When tetragonal WO3 [P4/ncc] (uniaxial strain ε = -0.75% along [001]) is calculated with DFT-PBEsol (remark: doubtful), the directionally averaged hole effective mass (harmonic mean) is 1.762 m_e. When Al2PAs [Pmn21] (uniaxial strain ε = +1.2% along [010]) is calculated with DD-r2SCANH, the theoretical energy band gap is 2.4 eV. When BaMoSe3 [P63/mmc] is calculated with DFT-PBEsol (remark: doubtful), the D(E) averaged from about 0.2 eV below to about 0.2 eV above E_F is 0.429 states/eV per atom. When PdCuIn2 [P-6m2] is calculated with DFT-r2SCAN (remark: doubtful), the mean Fermi velocity ⟨v_F⟩ is 6.932 10⁵ m/s.